Calculated properties

With PBEsol, we obtain for TaRhPtCu in F-43m (remark: doubtful: the cell is unstable against strain in DFT) a C11 of 142.8 GPa, a C12 of 303.3 GPa and a C44 of 110.5 GPa.
With PBEsol, we obtain for W2Nb in Cmmm an electron-phonon coupling parameter of 0.204 and an electron MFP at 300 K of 22.38 nm.